With rev-vdW-DF2//r²SCAN+rVV10, we obtain for the reaction N-H* + MoCl5 → N-MoCl4* + HCl at a full inhibitor layer of dichlorodimethylsilane (bound by SiMe2Cl2 + H* → SiC2H6Cl* + HCl; 2.6 per nm²) on amorphous Si3N4 film surface with NH2 and NH site densities of 4.3 and 4.3 nm⁻², respectively (1.16 nm² supercell) (remark: not checked against measurements; from a constrained structure, not a true saddle; its edge-sharing tetrahedra may be unusually reactive; one patch of a glass that a learned potential made; the slab has a lower form) a transition-state energy relative to the separated reactants of 0.44 eV and an inhibitor-induced shift in transition-state energy (inhibited minus uninhibited surface, each at its best site) of 1.28 eV.

With r²SCAN+rVV10, we obtain for the reaction [C2H5O]* + MoO2Cl2 → Cl* + [C2H5O]MoO2Cl at a full inhibitor layer of ethanol (bound by EtOH → C2H5O* + ½ H2; 5.4 per nm²) on bare Co(0001) (1.47 nm² cell) (remark: not checked against measurements; the top may be a constrained point on the way into the layer) a transition-state energy relative to the separated reactants of -0.42 eV.

With optB88-vdW//r²SCAN+rVV10, we obtain for the reaction Ru(chd)(CO)3 → Ru(chd)(CO)2* + CO (Ru(chd)(CO)3 = tricarbonyl(1,3-cyclohexadiene)ruthenium) at a full inhibitor layer of (dimethylamino)trimethylsilane (bound by SiMe3(NMe2) + H* → SiC3H9* + C2H7N; 2.8 per nm²), less one molecule per cell, on a-SiO2 with a surface OH coverage of 4.1 per nm² (1.45 nm² supercell) (remark: not checked against measurements; one patch of a glass that a learned potential made; the slab has a lower form) a transition-state energy relative to the separated reactants of 0.73 eV, an activation barrier relative to the adsorbed state of 1.63 eV and an inhibitor-induced shift in transition-state energy (inhibited minus uninhibited surface, each at its best site) of 0.15 eV.

Calculations on the reaction Ru(tmm)(CO)3 → Ru(tmm)(CO)2* + CO (Ru(tmm)(CO)3 = tricarbonyl(trimethylenemethane)ruthenium) at a full inhibitor layer of acetic acid (bound by AcOH + OH* → C2H3O2* + H2O; 5.7 per nm²), less one molecule per cell, on wz-CoO(0001) with 5.7 bridging OH nm⁻², as a model of the native oxide on cobalt (1.40 nm² supercell) with optB88-vdW//r²SCAN+rVV10 (remark: not checked against measurements; this method nearly closes the oxide's gap) yield a transition-state energy relative to the separated reactants of 1.25 eV, an activation barrier relative to the adsorbed state of 2.12 eV, an inhibitor-induced shift in transition-state energy (inhibited minus uninhibited surface, each at its best site) of 0.62 eV, a reaction energy with the products still adsorbed, referenced to the separated reactants of 1.06 eV and a reaction energy from the separated reactants to the separated products of 1.09 eV.

Calculations on the reaction O-H* + Hf(MeCp)2Me(OMe) → O-Hf(MeCp)2(OMe)* + CH4 (Hf(MeCp)2Me(OMe) = methoxo(methyl)bis(methylcyclopentadienyl)hafnium) at a full inhibitor layer of butylphosphonic acid (bound by BuPO3H2 + OH* → PC4H10O3* + H2O; 3.3 per nm²) on a-HfO2 with a surface OH coverage of 6.7 per nm² (1.19 nm² supercell) with optB88-vdW//r²SCAN+rVV10 (remark: not checked against measurements; a spectator ligand has slipped on or left its metal; an unconfirmed saddle; one patch of a glass that a learned potential made) yield a transition-state energy relative to the separated reactants of 1.33 eV, an activation barrier relative to the adsorbed state of 2.51 eV and an inhibitor-induced shift in transition-state energy (inhibited minus uninhibited surface, each at its best site) of 1.98 eV.

Calculations on the reaction Hf(NMe2)4 → C8H23HfN4* + H* (by C-H scission; Hf(NMe2)4 = tetrakis(dimethylamido)hafnium) at a full inhibitor layer of thiophene (bound by thiophene → C4H4S*; 2.7 per nm²), less one molecule per cell, on bare W(110) (1.48 nm² cell) with optB88-vdW//r²SCAN+rVV10 (remark: not checked against measurements) yield a transition-state energy relative to the separated reactants of -0.44 eV, an activation barrier relative to the adsorbed state of 0.73 eV, an inhibitor-induced shift in transition-state energy (inhibited minus uninhibited surface, each at its best site) of 2.48 eV and a reaction energy with the products still adsorbed, referenced to the separated reactants of -1.38 eV.

With rev-vdW-DF2//r²SCAN+rVV10, we obtain for the reaction MoO2(acac)2 → C10H13MoO6* + H* (by C-H scission; MoO2(acac)2 = bis(acetylacetonato)dioxomolybdenum) at a full inhibitor layer of (dimethylamino)trimethylsilane (bound by SiMe3(NMe2) → SiC5H14N* + ½ H2; 2.0 per nm²) on clean Mo(110) surface (1.54 nm² supercell) (remark: not checked against measurements; a higher saddle may lie on the way; an unconfirmed saddle; the inhibitors move aside, over an unknown barrier) a transition-state energy relative to the separated reactants of -2.58 eV, an activation barrier relative to the adsorbed state of 0.29 eV and an inhibitor-induced shift in transition-state energy (inhibited minus uninhibited surface, each at its best site) of 3.25 eV.

Calculations on the reaction Si-N + HF → Si-F + H-N of one molecule with one Si-N bond in silicon-rich amorphous SiN:H containing 13 at.% hydrogen (modeled as Si52N56H16) (at one 1.79 Å bond picked for a low product, with the attacked Si bonded to 3 N and 1 Si, and the leaving N to 3 Si at angles of 111° and 128° to the bond) with r²SCAN on r²SCAN+rVV10 geometries (remark: barely checked against measurements; the glass is a bond-switching model; probably about 0.2 eV too low, to judge by coupled cluster on molecules; the highest of 2 saddles) yield an E_TS (vs. free gas + empty glass) of 0.29 eV and an activation energy E_a from the lowest-energy pre-reaction state at the bond of 0.40 eV.

Calculations on the reaction Zr(NMe2)4 → Zr(NMe2)3* + NMe2* (Zr(NMe2)4 = tetrakis(dimethylamido)zirconium) at a full inhibitor layer of (dimethylamino)trimethylsilane (bound by SiMe3(NMe2) + H* → SiC3H9* + C2H7N; 3.0 per nm²), less one molecule per cell, on hydroxylated (-111) surface of monoclinic ZrO2, with 4.5 bridging OH groups per nm² (1.33 nm² supercell) with r²SCAN+rVV10 (remark: not checked against measurements; from a constrained structure, not a true saddle; other bonds change too) yield a transition-state energy relative to the separated reactants of -0.36 eV, an activation barrier relative to the adsorbed state of 0.85 eV and an inhibitor-induced shift in transition-state energy (inhibited minus uninhibited surface, each at its best site) of 1.28 eV.

With rev-vdW-DF2//r²SCAN+rVV10, we obtain for the reaction O-H* + Mo(PhEt)2 → O-Mo(PhEt)(PhEt·H)* (Mo(PhEt)2 = bis(ethylbenzene)molybdenum) at a full inhibitor layer of acetic acid (bound by AcOH + OH* → C2H3O2* + H2O; 5.4 per nm²) on amorphous Al2O3 with 7.2 OH per nm² (1.11 nm² cell) (remark: not checked against measurements; an unconfirmed saddle; one patch of a glass that a learned potential made; the reference layer relaxed to a lower form; the slab has a lower form) a transition-state energy relative to the separated reactants of 4.14 eV, an activation barrier relative to the adsorbed state of 4.80 eV and an inhibitor-induced shift in transition-state energy (inhibited minus uninhibited surface, each at its best site) of 3.67 eV.

Calculations on the reaction [C4H9S]* + Hf(MeCp)2Me(OMe) → Me* + [C4H9S]Hf(MeCp)2(OMe) (Hf(MeCp)2Me(OMe) = methoxo(methyl)bis(methylcyclopentadienyl)hafnium) at a full inhibitor layer of butanethiol (bound by BuSH → C4H9S* + ½ H2; 6.1 per nm²), less one molecule per cell, on bare Cu(111) (1.48 nm² cell) with r²SCAN+rVV10 (remark: not checked against measurements; from a constrained structure, not a true saddle) yield a transition-state energy relative to the separated reactants of 3.45 eV and an activation barrier relative to the adsorbed state of 4.12 eV.

With ωB97M-V//r²SCAN+rVV10, we obtain for the reaction [C5H7O2]* + HfCl4 → Cl* + [C5H7O2]HfCl3* at a full inhibitor layer of acetylacetone (enol) (bound by Hacac + OH* → C5H7O2* + H2O; 3.1 per nm²) on a-Ta2O5 with a surface OH coverage of 4.7 per nm² (1.27 nm² supercell) (remark: not checked against measurements; from a constrained structure, not a true saddle; one patch of a glass that a learned potential made; the slab has a lower form; the top may be a constrained point on the way into the layer) a transition-state energy relative to the separated reactants of -0.85 eV.

With r²SCAN+rVV10, we obtain for the reaction Si-N + CH3OH → Si-OCH3 + H-N of one molecule with one Si-N bond in hydrogenated amorphous silicon carbonitride (SiCN:H) with 39% H (modelled as Si36N22C28H54) (at one 1.76 Å bond picked as typical, with the attacked Si bonded to 4 N, and the leaving N to 1 H and 2 Si at angles of 112° and 113° to the bond) (remark: barely checked against measurements; the glass is a bond-switching model; probably about 0.2 eV too low, to judge by coupled cluster on molecules; the highest of 2 saddles) an E_TS (vs. free gas + empty glass) of 2.28 eV and an activation energy E_a from the lowest-energy pre-reaction state at the bond of 2.95 eV.

With optB88-vdW//r²SCAN+rVV10, we obtain for the reaction Mo(cht)(CO)3 → C10H7MoO3* + H* (by C-H scission, with the H going to the surface's N; Mo(cht)(CO)3 = tricarbonyl(cycloheptatriene)molybdenum) on pristine TiN(100) (1.16 nm² supercell) (remark: r2SCAN+rVV10 missed its lab check on barriers) a transition-state energy relative to the separated reactants of -0.22 eV.

With HSE06-D3(BJ)//r²SCAN+rVV10, we obtain for the reaction O-[C3H9Si]* + MoO2Cl2 → O-MoOCl2(O[C3H9Si])* at a full inhibitor layer of (dimethylamino)trimethylsilane (bound by SiMe3(NMe2) + H* → SiC3H9* + C2H7N; 2.5 per nm²), less one molecule per cell, on amorphous Si2N2O with 1.7 NH2, 3.4 OH and 3.4 NH per nm² (1.18 nm² cell) (remark: not checked against measurements; an unconfirmed saddle; its edge-sharing tetrahedra may be unusually reactive; one patch of a glass that a learned potential made; the slab has a lower form) a transition-state energy relative to the separated reactants of 1.04 eV and an activation barrier relative to the adsorbed state of 2.31 eV.

With optB88-vdW//r²SCAN+rVV10, we obtain for the reaction HfCp2Me2 → Hf(C5H5)Me2* + C5H5* (HfCp2Me2 = bis(cyclopentadienyl)dimethylhafnium) on bare TiSi2 (C54) (001) (1.57 nm² supercell) (remark: r2SCAN+rVV10 missed its lab check on barriers; other bonds change too; the saddle may be that of another motion; the slab has a lower form) a transition-state energy relative to the separated reactants of -1.08 eV.